Formula	Symmetry	System	Theory	Remark	Result
interstitial O in amorphous In-Zn oxide (In:Zn = 1:2)	-	at a site where it rests at charge 0 as a peroxide ion, with O bonded to In at 2.18 Å, In at 2.23 Å, In at 2.32 Å, and O bonded to Zn at 2.02 Å, Zn at 2.05 Å, Zn at 2.27 Å	DD-PBE0	a learned potential made the glass; not checked against measurements, and a related check on crystals missed; a single hole may be bound too weakly; one site in one model; includes a lasting rearrangement of the glass; a lower form of another sort isn't counted	effective two-electron correlation energy (U_eff) -1.14 eV
N2 adsorbed on bare AlN(10-10)	-	coverage 1.08 per nm², intact	r²SCAN+rVV10	-	E_def(surface) 0.03 eV; molecular deformation energy on adsorption 0.00 eV; interaction energy of the strained adsorbate and surface in the distortion/interaction analysis -0.51 eV; nonlocal dispersion component of E_ads -0.11 eV; change in zero-point vibrational energy on adsorption 0.05 eV; maximum adsorbate vibrational wavenumber (harmonic approximation) 2396 1/cm
bixbyite In2O3	Ia-3	P on In's site, charge +2, C2 symmetry, local vibrational mode: the highest of 4	DFT (r2SCAN)	-	KE(defect P)/KE(mode) 0.49; fractional contribution to the mode's kinetic energy from the larger contributor of 2 oxygen atoms 1.56 Å from the defect's phosphorus 0.24; fraction of the mode's kinetic energy on an O atom 1.56 Å from the defect's P (smaller fraction of 2 such atoms) 0.24; angle between ⟨110⟩ and the displacement of the defect P atom 5 °
α-cristobalite SiO₂ (101) with silanol number α_OH = 4.9 nm⁻² (single silanols)	-	surface O atom (bonded to H and Si, and to Al of the adsorbate; donating an H bond to O; 0.1 Å below the adsorbate-free surface's top heavy atom) beside intact adsorbed Al(iBu)3, coverage 0.61 per nm²	r²SCAN+rVV10	-	d(O–H) 0.98 Å; d(O–Si) 1.66 Å; O–Al bond length to the adsorbate 1.97 Å; H···O hydrogen-bond length (as donor) 1.99 Å
m-HfO₂	-	Li at an interstitial site, net spin 1 μB at charge 0 and 0 μB at charge -1	DFT (r2SCAN)	one charge is never the lowest (negative U); one charge would lose its carrier to a band; this method missed its lab check	acceptor ionization energy (0/-) 4.59 eV; (0/-) CTL below the CBM -0.01 eV
zinc-blende BN	-	As at an interstitial site, charge +3, no free-carrier scattering, 1e20 defects/cm³	PBEsol (partly with r²SCAN force constants) + T-matrix and Boltzmann transport	the same calculation in r2SCAN missed its lab check on dopants that give free carriers; the defect's scattering is probably a little low	lattice contribution to the thermal conductivity at 200 K 355 W/(m·K); lattice contribution to the thermal conductivity at 400 K 200 W/(m·K); lattice contribution to the thermal conductivity at 600 K 178 W/(m·K)
gas-phase reaction Al(CH3CH(CH3)O)(CH3)2 + Si(OOH)(OSiH3)3 → Al(OOSi(OSiH3)3)(CH3CH(CH3)O)(CH3) + CH4	-	second reactant: a molecular model of a hydroperoxide; surface modeled: silica	PW6B95-D3(BJ)//ωB97X-D3(BJ)	not checked against measurements; the new group bends back onto the metal, which a surface may not allow	molar reaction enthalpy Δ_rH at T = 298 K -201.6 kJ mol⁻¹
isolated neutral Sc–Sn diatomic system	-	lowest electronic state found, spin-unrestricted	scalar-relativistic r²SCAN	-	expectation value of the total spin-squared operator S² at r = 2 Å 0.78; expectation value of the total spin-squared operator S² at r = 2.2 Å 0.84; expectation value of the total spin-squared operator S² at r = 2.4 Å 1.13
hydroxylated anatase TiO₂(001) at a terminal OH coverage of 4.7 nm⁻²	-	O atom (in C2F3O2; bonded to C; accepting an H bond from O) of the adsorbed product of the step OH* + CF3COOH → O2CCF3* + H2O, coverage 0.78 per nm²	r²SCAN+rVV10	the real surface's full reconstruction is left out; the product may have lower forms	d(O–C) 1.21 Å; hydrogen-bond distance to the H of the donor O–H group 1.62 Å; z coordinate relative to the highest non-hydrogen atom of the slab without adsorbate 1.5 Å
gas-phase reaction Bi(NEtMe)3 + NH3 → Bi(NH2)(NEtMe)2 + HNEtMe	-	-	ωB97M(2)//PBE0-D3(BJ)	not checked against measurements	ΔH(298 K) of reaction 6.9 kJ mol⁻¹
Nb(110) with 0.8×10¹⁴ Br/cm² on its terrace	-	etch step *NbBr + *Br → NbBr2(g) (the Nb is an adatom, and takes Br from the terrace), 1.23 nm² cell	rev-vdW-DF2//r²SCAN+rVV10	not checked against measurements; its electronic state is in doubt	activation energy barrier 0.31 eV
isolated neutral As–Ir diatomic system	-	lowest electronic state found, head-on collision, by centre-of-mass energy	scalar-relativistic CCSD(T)	not checked against measurements; lacks spin-orbit coupling, which matters here	internuclear separation at closest approach for E = 1 eV 1.719 Å; internuclear separation at closest approach for E = 3 eV 1.668 Å; internuclear separation at closest approach for E = 10 eV 1.550 Å; internuclear separation at closest approach for E = 30 eV 1.379 Å; internuclear separation at closest approach for E = 100 eV 1.145 Å; internuclear separation at closest approach for E = 300 eV 0.913 Å
Al₇GaN₈	Cm	substitutional Pt on the Al site, an ordered alloy, on the 2a site with 4 N neighbours at a mean 1.90 Å	r²SCAN with HSE06 band edges	a charge may not be stable	highest stable charge q 3 e
amorphous InGaZnO4 with 6.9 OH per nm²	-	surface O atom (bonded to Ga and Zn, and to Ga of the adsorbate; 0.6 Å below the adsorbate-free surface's top heavy atom) beside reacted GaMe3 (split into C2H6Ga (on O) and CH3 (on Ga)), coverage 0.86 per nm²	r²SCAN ΔSCF on r²SCAN+rVV10 geometries	its lab check passed, but had no case like this; one small patch, and a learned potential made the glass; the surface is metastable, as it has a lower form; other products may be lower	O 1s core ionization energy (relative to the vacuum level of the surface with no adsorbate, calibrated using one experimental peak) 535.15 eV; O 1s relative binding energy (substrate line set to zero) 0.61 eV; initial-state component of the O 1s binding energy shift with respect to the substrate line 0.10 eV; final-state contribution to the O 1s core-level shift relative to the substrate peak 0.51 eV
12-formula-unit anatase TiO₂ cell containing 2 Sc_Ti and 1 oxygen vacancy (V_O)	-	lowest arrangement found, stress-free, space group P1, the ideal anatase cell's axes a ≤ b, single domain at 0 K and fixed strain	r²SCAN+rVV10 with PBEsol's Born charges and ε∞	this method missed its lab check; the cell is polar, so this may be a frozen ferroelectric's response	b-axis relative permittivity between −1 and +1 MV/cm 50.1; polarization change ΔP along b under a field of 1 MV/cm applied in the stiffer sense 3.21 μC/cm2; energy stored per unit volume in a 1 MV/cm field along the stiffer of the ±b directions 1.52 J/cm³; induced polarization along b at 1 MV/cm for the field polarity with the larger response 5.48 μC/cm2; stored energy density ∫E dP from 0 to 1 MV/cm along b, on the softer side of the P–E curve 3.05 J/cm³
CoCp(CO)2/AlI₃/H₂ thermal ALD process for CoAl on Al/Co-terminated CoAl(110)	-	doses: 10 Pa for 2 s then 100 Pa for 10 s then 100 Pa for 10 s, with 5 s purges	a mean-field microkinetic model on r²SCAN+rVV10//rev-vdW-DF2 (worse than guessing on published processes)	this model missed its lab check; the model has no sink for the precursor's carbon, so any that stays limits growth; the slab's lower magnetic state isn't used; no growth of CoAl, with solid C favoured; that may be false, as this functional puts deposition too far uphill	net growth per cycle of aluminum at a deposition temperature of 200 °C 0.00 atoms/nm²; net growth per cycle of cobalt at a deposition temperature of 200 °C 0.00 atoms/nm²
amorphous indium gallium zinc oxide with an atomic ratio of In:Ga:Zn = 10:1:1	-	In atom (bonded to 5 O; 3.08 Å from the defect) at an O vacancy (charge +2; the missing O was bonded to 3 In; nearest metals In at 1.7 Å, In at 2.3 Å, In at 2.4 Å, In at 3.1 Å and In at 3.3 Å)	DFT (r2SCAN)	such values missed their lab check, which had only other elements; a learned potential made the glass; includes a lasting rearrangement of the glass	¹¹⁵In C_Q 279 MHz; quadrupole asymmetry parameter η 0.32
amorphous indium gallium zinc oxide with an atomic ratio of In:Ga:Zn = 1:3:6	-	O atom (bonded to 1 Ga and 3 Zn; 2.88 Å from the defect) at an O vacancy holding one H (charge +1; as H on metal; the missing O was bonded to 1 Ga and 3 Zn; nearest metals Zn at 1.8 Å, Zn at 1.9 Å, Zn at 2.3 Å, Ga at 2.8 Å and Zn at 3.3 Å)	DFT (r2SCAN)	not checked against measurements; a learned potential made the glass; without the cell's charged background, about 0.2 eV higher per unit of positive charge; with the core hole its sign may differ	ΔE_B(O 1s, initial state) with respect to the pristine-film O average 0.03 eV; ΔE_B(O 1s, initial state) with respect to the same site in the defect-free cell 0.04 eV
Cu₄SrAs₂	R-3m	r2SCAN structure	LAK + Boltzmann transport with a constant mean free path	the same calculation in r2SCAN missed its lab check	effective carrier density derived from the magnitude of the averaged Hall coefficient at 295 K 0.903 ×10²² cm⁻³; Hall-effect mobility at 295 K per nm of carrier mean free path 2.03 cm2/V·s
MoSi₂	I4/mmm	off-center N on the Si site	RPBE + defect scattering theory	not checked against measurements; only the initial slope, as a whole at.% may add far less; may not be converged with the cell's size	isotropic average of the dilute-limit defect resistivity per at.% 20.9 μΩ cm per at.%
gas-phase reaction ZnMe(NHiPr) → ZnMe + NHiPr	-	-	a collision-limit estimate on ωB97M(2)//PBE0-D3(BJ)	not checked against measurements	common logarithm of an upper bound on the high-pressure-limit rate constant in s⁻¹ at 200 °C -19.1; common logarithm of an upper bound on the high-pressure-limit rate constant in s⁻¹ at 300 °C -12.5; common logarithm of an upper bound on the high-pressure-limit rate constant in s⁻¹ at 400 °C -8.0
aqueous [Ga(C3H3NS)(H2O)5]³⁺	-	octahedral, singlet, ligand bound by 1 ring N; ligand, in any protonation state: thiazole	ωB97M-V/SMD//B3LYP-D4 with no outer waters	-	intrinsic atomic orbital partial charge on gallium 1.39 e; intrinsic atomic orbital charge on the thiazole ligand 0.35 e; mean IAO charge of the aqua ligands 0.25 e; IAO charge on the most positive H 0.458 e
ionizing collision of an electron with a free RhH(CO)₃ molecule producing Rh(CO)₃ + H⁺ + 2e	-	-	CCSD(T)//ωB97X-D3(BJ)	not checked against measurements	thermochemical onset at 0 K 16.68 eV
m-ZrO₂	-	substitutional Os on the Zr site, net spin 0 μB at charge -2 and 1 μB at charge -3, in a metastable form at charge -2	hybrid DFT (HSE06)	a lower electronic state was found; one charge is never the lowest (negative U)	(2-/3-) CTL above the VBM 3.61 eV; (2-/3-) CTL below the CBM 1.68 eV